Simulation summary

Within r2SCAN+rVV10, Hf(OMe)4 adsorbed on α-cristobalite SiO2(101) with 2.4 OSiMe3 and 2.4 OH per nm² (molecular adsorbate, areal density 0.61 nm⁻²) (remark: one of several forms of this termination) is found to have a shortest hydrogen bond (O-H···O, from the surface's H to the acceptor) of 1.81 Å, a largest change in Hf-O bond length on adsorption of 0.054 Å and a largest change in C-O bond length on adsorption of 0.021 Å.

Within r2SCAN+rVV10, MeOH adsorbed on TiN(111), with a full layer of NH in the places of the next N (coverage 1.08 per nm², intact) (remark: an idealized termination) is found to have a shortest hydrogen bond (O-H···N, from the adsorbate's H to the acceptor) of 2.30 Å, a largest change in O-H bond length on adsorption of 0.011 Å, a largest change in C-O bond length on adsorption of -0.006 Å and a largest change in C-H bond length on adsorption of 0.004 Å.

As(OEt)3 adsorbed on hydroxylated α-Al2O3(0001), with 15.3 bridging OH per nm² (molecular adsorbate, areal density 0.73 nm⁻²) was studied in r2SCAN+rVV10, where its shortest hydrogen bond (O-H···O, from the surface's H to the acceptor) equals 1.89 Å, its largest change in As-O bond length on adsorption equals 0.024 Å and its largest change in C-O bond length on adsorption equals 0.015 Å.

Within r2SCAN+rVV10, acetic acid adsorbed on β-Si3N4(0001) with 6.0 NH2 and 6.0 NH per nm² (molecular adsorbate, areal density 0.67 nm⁻²) is found to have a shortest hydrogen bond (O-H···N, from the adsorbate's H to the acceptor) of 1.57 Å, a largest change in O-H bond length on adsorption of 0.079 Å, a largest change in C-O bond length on adsorption of -0.035 Å and a largest change in C-H bond length on adsorption of 0.009 Å.